## Mg2Cd2S2TeSe (Pm)
PBEsol results
computed electronic band gap: 0.85 eV

## Li2TaNbO6 (R-3), (11-20)-oriented surface, 5.2 Å film
HSE06@PBE results
remark: doubtful: the cells may differ in a second way, such as a distortion that only some of them made, so their differences needn't come from the stated change
computed electronic band gap: 5.57 eV